Computed values

r2SCAN predicts that the (10-10) surface of Fe6Ga2B in P-62m (ending in Fe over Ga) has a tensile surface stress averaged over directions of 2.2 N/m.